Within r2SCAN meta-GGA, Na in an interstitial position (Na_i) in ordered AlSb0.125As0.875 (F-43m) (chemically ordered alloy) is found to have a distance from the Na atom to its nearest neighbour, Al (charge +1) of 2.67 Å.